DFT results

Formula  Method  Remark  log10 of the thermal desorption rate constant k_des in s⁻¹ at 200 °C  log10 of the thermal desorption rate constant k_des in s⁻¹ at 300 °C  log10 of the thermal desorption rate constant k_des in s⁻¹ at 400 °C
Al(N(CH₃)₂)2I on Al-terminated D0_23 ZrAl₃(110)  detailed balance with unit sticking on rev-vdW-DF2  this method missed its lab check on binding energies; some starts fell apart, so it may be short-lived  -12.0  -6.5  -2.6